DFT results

crystal  symmetry  method  density [g/cm³]  energy above competing phases [meV/atom]  cohesive energy [eV/atom]
CsLi14TaSb4S20  P21  r²SCAN+rVV10  2.77  23  3.67